{"compound": "hydroxylated monoclinic ZrO2(-111), with 4.5 bridging OH per nm²", "system": "tricarbonyl(2,3-dimethylbutadiene)ruthenium adsorbed, 1.33 nm² cell, gas at 10 Pa", "method": "transition-state theory on r²SCAN+rVV10", "remark": "not checked against measurements", "log10 of the equilibrium fractional coverage by the intact molecule, ignoring reactions (250 °C)": -5.8}